We ran hybrid DFT (HSE06) on Ba4ThO6 in R-3c and found that its theoretical band gap is 4.60 eV.
We ran hybrid DFT (HSE06) on Ca7MnRu16O48 in P-31m and found that its theoretical band gap is 2.15 eV.
We ran DD-r²SCANH with spin-orbit coupling on MgIn2Te4 in I-4 and found that its theoretical band gap is 2.05 eV.
When MgTiN2 in R-3m is calculated with r²SCANh, the theoretical band gap is 1.25 eV.
We ran HSE06+D3 on ZrOTe in P4/nmm and found that its theoretical band gap is 1.17 eV.
When Cs2TiS3 in Cmcm is calculated with DFT (r2SCAN), the theoretical band gap is 1.61 eV.
We ran r²SCAN+rVV10 on Pb15NbTe24 in P1 and found that its theoretical band gap is 0.33 eV.
When Ag8Zn3Sc4VF28 in P-1 is calculated with DFT (r2SCAN), the theoretical band gap is 0.00 eV.
When Dy2O2(SO4) in C2/c is calculated with hybrid DFT (HSE06) (remark: 4f levels left out), the theoretical band gap is 7.11 eV.
We ran hybrid DFT (HSE06) on Na2ThCl6 in P42/mnm and found that its theoretical band gap is 6.26 eV.
We ran hybrid DFT (HSE06) on ordered W0.25Mo0.75SbOF9 in P1 and found that its theoretical band gap is 5.47 eV.
When MgZn2Se3 in Cc is calculated with DD-r²SCANH with spin-orbit coupling, the theoretical band gap is 3.29 eV.
We ran hybrid DFT (HSE06) on Ag16Cu8RuO4(PO4)7 in P1 and found that its theoretical band gap is 1.43 eV.
When FeSi15(CN2)8N16 in P1 is calculated with hybrid DFT (HSE06), the theoretical band gap is 0.87 eV.
When LiSiB in F-43m is calculated with hybrid DFT (HSE06), the theoretical band gap is 0.67 eV.
When Ag4TiIr3(SO4)8 in P-1 is calculated with r²SCANh, the theoretical band gap is 2.41 eV.